Calculated properties

| Crystal | Symmetry | Case | Theory | Remark | Result |
|---|---|---|---|---|---|
| elementary step HCOOH* → CHOH* + O* on CO-covered Ir(111) with 7.8 preadsorbed CO per nm² | - | simulation cell of 1.03 nm² in the surface plane | optB88-vdW//rev-vdW-DF2 | the same calculation in rev-vdW-DF2 missed its lab check on clean surfaces' barriers; the barrier may be too high, as the path starts above the reactants' lowest state; the layer rearranges into a higher form than its reference, and a lower one may exist | barrier height from the adsorbed reactant to the transition state 1.52 eV; E$_{TS}$ relative to the gas-phase reactant 0.97 eV; coverage-induced shift of the transition-state energy from its clean-surface value, both relative to the gas phase 0.80 eV |
| HfSiO$_4$ | I4$_1$/amd | Y substituting for Hf, charge 0, spin 1/2, about C1 symmetry, nucleus: O with 1 Si at 1.66 Å and 2 Hf at 2.11 to 2.82 Å, with the most spin | hybrid DFT (HSE06) | the defect's images may have set the spin's place | ¹⁷O Fermi contact term -54.7 MHz; axial component of the ¹⁷O hyperfine tensor, (A∥ − A$_{iso}$)/2 -90.8 MHz; ¹⁷O nuclear quadrupole coupling e²Qq/h -9.54 MHz; η 0.78; Voronoi spin population of the atom 0.561 electrons; atomic s spin population ρ$_s$ (PAW sphere) 0.011 electrons |
| wurtzite AlN | P63mc | Na on Al's site, charge +1, spin 3/2, about C3v symmetry, nucleus: Al with 4 N at 1.86 to 1.90 Å, 3.22 Å from the atom with the most spin, mean of 3 alike | PBEsol on HSE06 geometries | - | ²⁷Al nuclear quadrupole coupling constant (NQCC) -2.77 MHz; Voronoi spin population of the atom 0.001 electrons |
| SiCl4 adsorbed on Ru/Si-terminated CsCl-type RuSi(110) precovered with 2.1 tmm per nm² | - | 0.97 nm² cell, tmm: trimethylenemethane | rev-vdW-DF2 | - | Cl–Si bond length in the adsorbate 2.04 angstrom |
| H-covered Si(001)-2×1 | - | band of the Si-B stretch of BH2 bonded to two Si (mixed with the wag of BH2 bonded to two Si; the higher in wavenumber of 2 such; one mode per cell) at the reacting site after the step BH3(g) + H* → BH2* + H2(g) (at a surface Si atom), 2.4 nm² cell | r²SCAN+rVV10 | not checked against measurements; other bonds also changed, which the equation doesn't show; the product may have lower forms | IR intensity per cell from the dynamic dipole normal to the surface 0.6 km/mol |
| formation of H$_2$SO$_4$ and SiH$_3$(OH) from S(O)$_2$(OH)(OOH) and SiH$_4$ in aqueous solution | - | undissociated solutes at 1 mol L⁻¹ in pure water, no explicit solvent molecules | ωB97M-V/C-PCM//B3LYP-D4 | checked against only a few measurements | change in Gibbs energy on reaction at 25 °C -431.3 kJ mol⁻¹ |
| cubic Y2O3 | Ia-3 | Ni on Y's site, on the Y site with 6 O neighbours at a mean 2.28 Å, net spin 1 μB at charge +2 and 0 μB at charge +1, in a metastable form at charge +2 | HISS | the same atoms are lower as another defect; the carrier changes its orbital on the way; the host also self-traps holes; from an extrapolated curve; such barriers missed their lab check, and real ones can be far lower | classical hole-capture energy barrier from the crossing of the configuration-coordinate curves, initial charge +1 0.04 eV |
| α-cristobalite SiO$_2$(101) with a single-silanol density of 4.9 nm⁻² | - | band of the Hf-N stretch of NH2 bonded to Hf and N (one mode per cell) at the reacting site after the step O-HfCl3* + N2H4 → O-HfCl2(NHNH2)* + HCl (earlier: HfCl4 binds at O-H and loses Cl as HCl), lateral cell size 1.6 nm² | rev-vdW-DF2 | the product may have lower forms | avg. bond length (stretching bonds) 2.289 angstrom |